{"formula": "a-SiO2", "case": "reaction Si-O + HF → Si-F + H-O of one molecule with one Si-O bond, lowest found in a search over such bonds", "xc": "r2SCAN on r2SCAN+rVV10 geometries", "remark": "barely checked against measurements; a learned potential made the glass; probably about 0.2 eV too low, to judge by coupled cluster on molecules", "ΔE‡ (relative to the separated gas molecule and glass) [eV]": 0.57}